Task: estimate the r2SCAN+rVV10 result for Al₂SnTe (001) [I4̄2d] (terminated by a half layer of Al, with SnTe beneath).
Answer: out-of-plane displacement of outer aluminum atoms (positive away from the slab centre) -2.13 Å

Task: estimate the r2SCAN+rVV10 result for α-As₂Se₃ (021) (terminated by a half layer of Se, with 2 As (out of As₃Se₂), Se (out of AsSe), AsSe (out of As₂Se), Se, Se, As, a half layer of Se and 2 Se beneath).
Answer: out-of-plane displacement of outer selenium atoms (positive away from the slab centre) -0.13 Å

Task: estimate the r2SCAN meta-GGA result for Sr₂P₄O₁₂·6H₂O (100) [P1̄] (Sr-terminated, with O beneath).
Answer: out-of-plane displacement of outer strontium atoms (positive away from the slab centre) -0.36 Å

Q: What does r2SCAN meta-GGA give for SrB₁₂H₁₂ (101̄0) [P31c] (H-terminated, with a half layer of H, BH and BH beneath)?
A: The out-of-plane displacement of outer hydrogen atoms (positive away from the slab centre) is -0.04 Å.

Task: estimate the r2SCAN meta-GGA result for the (01-12) surface of BaSnF6 [R-3] (ending in F over F).
Answer: out-of-plane displacement of outer fluorine atoms (positive away from the slab centre) -0.01 Å

Task: estimate the r2SCAN+rVV10 result for the (010) surface of VO(S₂O₇)(SO₄) [P1̄] (O-terminated, with O and O beneath).
Answer: out-of-plane displacement of outer oxygen atoms (positive away from the slab centre) 0.05 Å

Q: What does r2SCAN meta-GGA give for the (10-10) surface of Ho(OH)3 [P63/m] (ending in O over 2 H)?
A: The out-of-plane displacement of outer oxygen atoms (positive away from the slab centre) is -0.01 Å.

Task: estimate the r2SCAN meta-GGA result for Er₅NiPb₃ (101̄1) [P6₃/mcm] (terminated by a half layer of Er₂Ni, with Pb beneath).
Answer: out-of-plane displacement of outer erbium atoms (positive away from the slab centre) -0.38 Å and out-of-plane displacement of outer nickel atoms (positive away from the slab centre) -0.10 Å

Q: What does r2SCAN+rVV10 give for double perovskite Cs₂NaYCl₆ (111) (terminated by a half layer of Na, with CsCl₃ beneath)?
A: The out-of-plane displacement of outer sodium atoms (positive away from the slab centre) is -0.22 Å.

Task: estimate the r2SCAN meta-GGA result for Cu3Au-type ZrIr₃ (110) (terminated by a half layer of Ir, with ZrIr beneath).
Answer: out-of-plane displacement of outer iridium atoms (positive away from the slab centre) -0.18 Å

Q: What does r2SCAN meta-GGA give for the (001) surface of Yb2Ge [Pnma] (ending in Yb over Ge)?
A: The out-of-plane displacement of outer ytterbium atoms (positive away from the slab centre) is -0.15 Å.

Q: What does r2SCAN meta-GGA give for the (001) surface of ScTi2N3 [Immm] (ending in half a plane of ScN over TiN)?
A: The out-of-plane displacement of outer nitrogen atoms (positive away from the slab centre) is -0.16 Å and the out-of-plane displacement of outer scandium atoms (positive away from the slab centre) is -0.13 Å.